Simulation summary

Q: What does transition-state theory on rev-vdW-DF2//r2SCAN+rVV10 give for the reaction GeCl4 → GeCl3* + Cl* (opening one of the surface's Si-Si bonds) on Si(100) (2×1) reconstructed surface with every dimer atom capped by one Cl (at a gas pressure of 10 Pa, in a 1.18 nm² simulation cell) (remark: this method missed its lab check on sticking probabilities; a higher saddle may lie on the way; its electronic state is in doubt; the product can fall back, so it assumes a further step that takes 1 s; the saddle covers only part of the step)?
A: The log10 of the net rate per site in s⁻¹ at 150 °C, ignoring competing reactions is -27.3, the log10 of the net rate per site in s⁻¹ at 250 °C, ignoring competing reactions is -24.5, the log10 of the net rate per site in s⁻¹ at 350 °C, ignoring competing reactions is -22.6 and the log10 of the net rate per site in s⁻¹ at 450 °C, ignoring competing reactions is -21.2.

Task: estimate the RPBE//rev-vdW-DF2 result for the dissociation of adsorbed NH₂ into adsorbed NH and H on Ru(10-11).
Answer: activation barrier relative to the adsorbed reactant 0.83 eV

Task: estimate the PBE0-D3(BJ)/SMD//B3LYP-D4 with 12 explicit outer waters result for the reaction [CoF₃(H₂O)₃]⁻(aq) ⇌ [CoF₃(OH)(H₂O)₂]²⁻(aq) + H⁺(aq) (remark: the same calculation in ωB97M-V/SMD missed its lab check; the method's mean absolute error on like measurements is 2.2 log units).
Answer: pKa value at 25 °C 14.6

Q: What does r2SCAN give for a pair made of In at the Zn position and Sn at the Zn position in ZnO (charge +1, atom: O with 2 Zn at 1.97 to 1.99 Å, 1 In at 2.12 Å and 1 Sn at 2.20 Å, 2.1 Å from the defect)?
A: The QTAIM atomic charge of O in the ground state is -1.27 e and the Δq_Bader(O) relative to the pristine bulk is 0.00 e.

Task: estimate the ωB97M-V without VV10//ωB97X-D3(BJ) result for gaseous GeF4(PMe3) (name: tetrafluoro(trimethylphosphine)germanium) (remark: not checked against measurements).
Answer: orientationally averaged static electronic polarizability 13.6 Å3

Q: What does r2SCAN give for F on O's site next to interstitial H in monoclinic HfO2 in P21/c (charge -2, at a 4-fold site of O, C1 symmetry, local vibrational mode: the 2nd highest of 3)?
A: The deuterium isotopic shift Δν in the harmonic approximation (D substituted for the defect H) is -397.7 1/cm and the ratio of harmonic wavenumbers before and after replacing the H atom in the defect with deuterium is 1.394.

Task: estimate the ωB97M-V//ωB97X-D3(BJ) result for gaseous GaH2Cl (name: chlorodihydridogallium).
Answer: Ga 4p character of the excess-electron orbital in the relaxed anion 59 %, Ga 4s character of the excess-electron orbital in the relaxed anion 17 %, H 1s character of the excess-electron orbital in the relaxed anion 11 %, Cl 3p character of the excess-electron orbital in the relaxed anion 7 %, residual weight of the relaxed anion's extra-electron orbital after projecting out the occupied free-atom shells 6 % and rms radius of the anion orbital holding the extra electron after geometry relaxation 2.0 Å

Task: estimate the scalar-relativistic r2SCAN result for an isolated system of one neutral lithium atom and one neutral osmium atom (energetically lowest electronic state obtained).
Answer: highest occupied molecular orbital energy at a separation of 0.125 Å -6.07 eV, highest occupied molecular orbital energy at a separation of 0.15 Å -5.87 eV, highest occupied molecular orbital energy at a separation of 0.2 Å -5.58 eV, highest occupied molecular orbital energy at a separation of 0.25 Å -5.36 eV, highest occupied molecular orbital energy at a separation of 0.3 Å -6.47 eV and highest occupied molecular orbital energy at a separation of 0.35 Å -6.59 eV

Q: What does DD-RSH-CAM give for Bi at the Ga position in monoclinic Ga₂O₃ (4i lattice site, nearest-neighbour shell of 6 O atoms, mean separation 2.00 Å) (remark: spin-orbit coupling matters here, and is left out; the host's gap may be too wide)?
A: The E(2+/0) - E_VBM is 3.19 eV and the E_CBM - E(2+/0) is 2.55 eV.

Q: What does r2SCAN-D4//ωB97X-D3(BJ) give for the gas-phase ion-pair formation e⁻ + GaMe2(Me-amd) → GaMe2⁺ + Me-amd⁻ + e⁻ (Me-amd: N,N'-dimethylacetamidinato) (remark: not checked against measurements)?
A: The thermochemical threshold E_th(0 K) is 8.39 eV.

Q: What does r2SCAN-D4//ωB97X-D3(BJ) give for the gas-phase ion-pair formation e⁻ + LaCl2(OiPr) → LaCl2⁺ + OiPr⁻ + e⁻ (remark: not checked against measurements)?
A: The thermochemical threshold E_th(0 K) is 9.08 eV.

Task: estimate the ωB97M-V//ωB97X-D3(BJ) result for gaseous RuCpH (name: (cyclopentadienyl)hydridoruthenium) (remark: not checked against measurements; a ground state's spin is unsure).
Answer: adiabatic electron affinity 0.56 eV and vertical detachment energy of the anion 0.71 eV

Q: What does optB88-vdW//rev-vdW-DF2 give for Si* on Mo(110) with 10.7 pre-adsorbed O* per nm² (cell cross-section 1.12 nm^2) (remark: the same calculation in rev-vdW-DF2 missed its lab check on clean surfaces; the layer has a lower arrangement that the search missed)?
A: The E_f (vs. SiH₄(g), H₂(g)) is -0.31 eV and the change in E_ads with respect to the pristine surface (positive = less strongly bound) is 0.74 eV.

Task: estimate the RPBE ΔSCF on r2SCAN+rVV10 geometries result for a surface Al atom (bonded to 6 Ru and 2 Al, and to O of the adsorbate; level with the adsorbate-free surface's top heavy atom; one of 2 alike) beside reacted RuO4 (split into O2Ru (on Al and Ru) and 2 × O (on Al and Ru)) on clean RuAl(110) surface (surface concentration Γ = 1.00 nm⁻²) (remark: its lab check passed, but had no case like this; its calibration, in a metal, may not carry over; other products may be lower).
Answer: Al 2p3/2 core-level binding energy relative to E_F (calibrated against one experimental peak) 72.06 eV

Task: estimate the r2SCAN result for an O atom (bonded to 2 In and 2 Zn at 2.04 to 2.21 Å) in a-InGaZnO (In:Ga:Zn = 2:1:1) (pristine structure from quench run 6) (remark: such values missed their lab check; a learned potential made the glass; the sign means little, as η is near 1).
Answer: C_Q(¹⁷O) 1.18 MHz and asymmetry parameter η of the electric field gradient tensor 0.98

Task: estimate the HSE06-D3(BJ)//r2SCAN+rVV10 result for the reaction O-H* + Hf(NMe2)4 → O-Hf(NMe2)3* + HNMe2 (Hf(NMe2)4 = tetrakis(dimethylamido)hafnium) at a full inhibitor layer of (3-aminopropyl)triethoxysilane (bound by APTES + H* → SiC7H18NO2* + C2H6O; 1.4 per nm²), less one molecule per cell, on a-SiO₂ (4.1 OH/nm²) (simulation cell cross-section 1.45 nm²) (remark: not checked against measurements; from a constrained structure, not a true saddle; one patch of a glass that a learned potential made; the slab has a lower form).
Answer: saddle-point energy relative to the isolated reactants -1.16 eV

Q: What does ωB97M-V/SMD//B3LYP-D4 give for the aqueous reaction of HF with [Al(OH)₃-NH₂]⁻, a cluster representing AlN in base, to break the Al-N bond (plus 3 explicit H2O, etchant conc. 1 M, route beginning with attachment of the incoming group to the metal) (remark: this method missed its lab check; the metal has fewer neighbors than in many solids, so may react far more easily than its film; the metal may hold too few waters; ωB97M-V's barriers on metals are below measured ones)?
A: The overall free-energy barrier ΔG‡ (25 °C, largest climb from the reactants or any earlier minimum) is 11.5 kJ/mol and the log₁₀(k_TST/s⁻¹) per bond (25 °C, [etchant] = 1 M) is 10.8.

Q: What does RPBE//rev-vdW-DF2 give for the reaction W(CH3C(CH2)(CH3)N)((CH3)3CN)* → W((CH3)3CN)* + CH3C(CH2)(CH3)N* on Si-terminated tetragonal WSi2(112) (remark: the saddle has no imaginary mode on a rigid slab)?
A: The activation barrier relative to the adsorbed reactant is 1.73 eV.

Task: estimate the harmonic transition-state theory on optB88-vdW//rev-vdW-DF2 result for loss of one Cl atom from adsorbed SiHCl₂ to the surface, forming SiHCl* and Cl*, on Si-terminated NiSi₂(111) (remark: the same calculation in rev-vdW-DF2 missed its lab check on barriers).
Answer: decadic logarithm of the forward rate coefficient in s⁻¹ at 200 °C 4.0, decadic logarithm of the forward rate coefficient in s⁻¹ at 300 °C 5.5, decadic logarithm of the forward rate coefficient in s⁻¹ at 400 °C 6.5 and base-10 logarithm of the per-site reverse rate constant in s⁻¹ at 300 °C and unit coverages 5.0

Task: estimate the PBE0-D3(BJ)/SMD//B3LYP-D4 result for the Si-N cleavage reaction in silicon nitride wet etching by aqueous OH⁻ (model cluster Si(NH₂)(OH)₂-NHSiH₃) (plus 3 explicit H2O, etchant conc. 1 M, proceeding associatively) (remark: this method missed its lab check).
Answer: Gibbs energy change ΔG for forming the prereaction complex from the separated reactants at 25 °C -1.5 kJ/mol, Gibbs free energy change at 25 °C from the separated reactants to transition state 1 (Si-O bond-forming step) 48.9 kJ/mol, ΔG(INT1, adduct) at 25 °C relative to separated reactants 23.8 kJ/mol, ΔG of TS2 vs. separated reactants (H transfer, 25 °C) 36.5 kJ/mol, second-intermediate free energy referenced to the free reactants (adduct, 25 °C) 9.9 kJ/mol and ΔG(separated reactants → H-transfer TS3) at 25 °C 9.3 kJ/mol

Task: estimate the r2SCAN+rVV10 result for an α-PbO₂-type TiO₂ supercell (12 formula units) containing 1 Ca on the Ti sublattice and 1 oxygen vacancy (most stable of the configurations tested, unstressed) (remark: this method missed its lab check; the rutile cell is partly reconstructed; the rutile cell can't hold a distortion that may lower it; the α-PbO2-type cell is partly reconstructed; these methods wrongly put other TiO2 phases below rutile; the α-PbO2-type cell's phonons weren't tested).
Answer: total energy referenced to the rutile polymorph -47.2 meV per formula unit

Q: What does RPBE//rev-vdW-DF2 give for the reaction SiN(C(CH3)(NCH3))(CH3)* → Me-amd* + Si* on Sc/Si-terminated ScSi(010) (axes c < a < b) (Me-amd: N,N'-dimethylacetamidinate) (remark: the program warned about an electronic state)?
A: The activation barrier relative to the adsorbed reactant is 0.06 eV.

Task: estimate the scalar-relativistic MP2 result for an isolated system of one neutral chromium atom and one neutral tantalum atom (ΔE = E_pair − ΣE_atom, lowest electronic state identified) (remark: not checked against measurements; lacks spin-orbit coupling, which matters here; less sure, as one determinant describes the pair poorly).
Answer: V(r = 1.8 Å) -0.383 eV and V(r = 2 Å) 0.042 eV

Task: estimate the rev-vdW-DF2 result for CHNH* dissociation to CH* + NH* on CoSi₂(111)-Si (remark: not checked against measurements).
Answer: reaction energy for separately adsorbed reactants and products 0.95 eV

Q: What does r2SCAN on PBEsol geometries give for randomly located oxygen interstitial defects (O_i) in MoSi₂ in I4/mmm (5.8 for every 100 atomic sites of the perfect crystal)?
A: The Fermi-level DOS per atom is 0.077 states/(eV atom).

Task: estimate the RPBE on r2SCAN+rVV10 geometries result for isolated Bi atom on substrate-free single-layer h-BN with a 21.8° misorientation tilt boundary of pentagons and heptagons having homonuclear N-N bonds (remark: the same calculation in r2SCAN+rVV10 missed its lab check).
Answer: −ΔE_ads at the most stable site, relative to the free atom 0.26 eV, ΔE_TS for atom permeation, referenced to the gas-phase atom 4.67 eV, energy of the most strongly bound site measured from the adatom state on the pristine sheet -0.37 eV and energy difference between the penetration transition state and an adatom on the pristine sheet, positive if the transition state is higher 4.55 eV

Q: What does rev-vdW-DF2//r2SCAN+rVV10 give for the reaction Co(CO)3(NO) → Co(CO)2(NO)* + CO* on bare Cu(111) slab (simulation cell cross-section 0.88 nm²) (remark: r2SCAN+rVV10 missed its lab check on barriers)?
A: The activation barrier relative to the adsorbed state is 0.06 eV and the saddle-point energy relative to the isolated reactants is -0.42 eV.

Task: estimate the HSE06 ΔSCF on r2SCAN+rVV10 geometries result for an O atom (in C9H21O6Ti; bonded to C and O; accepting an H bond from O) of the adsorbed product of the step O-Ti(OiPr)3* + O3 → O-Ti(OiPr)2(OCMe2-OOOH)* (earlier: Ti(OiPr)4 binds at O-H and loses OiPr as iPrOH) on hydroxylated anatase TiO2(001), with 4.7 terminal OH per nm² (coverage 0.78 per nm²) (remark: not checked against measurements; the real surface's full reconstruction is left out; the product may have lower forms).
Answer: ΔBE(O 1s) vs. O bonded to O in O₃(g) -3.37 eV

Task: estimate the RPBE//rev-vdW-DF2 result for the reaction Ta(CH3)2Cl2* → Ta(CH3)Cl2* + CH3* on Al-terminated Al3Ta(110) (remark: this method puts whole depositions too far uphill).
Answer: reaction energy for separately adsorbed reactants and products -0.06 eV

Task: estimate the r2SCAN result for Ge at the P position in GaP (charge-state-specific ground-state geometry) (remark: not checked against measurements).
Answer: minimum principal component of the elastic dipole tensor for q = 0 (positive = expansive) -1.0 eV, P_2 (q = 0), elastic dipole tensor eigenvalue with P_1 ≤ P_2 ≤ P_3 (positive for expansion) 5.3 eV and largest eigenvalue of the defect force-dipole tensor at charge 0 (positive when the defect expands the lattice) 5.3 eV

Task: estimate the HSE06 ΔSCF on r2SCAN+rVV10 geometries result for a Ti atom (bonded to 4 O) of gaseous tetraethoxotitanium (Ti(OEt)4) (isolated molecule) (remark: less sure for a transition metal in a compound).
Answer: Ti 2p3/2 core-level shift with respect to Ti bound to 4 Cl atoms in gaseous TiCl₄ -2.32 eV

Task: estimate the r2SCAN-D4//ωB97X-D3(BJ) result for gas-phase dissociative attachment (e + Co(CO)(NO)(N₂) → N₂ + Co(CO)(NO)⁻) (remark: not checked against measurements).
Answer: thermochemical threshold E_th(0 K) -0.57 eV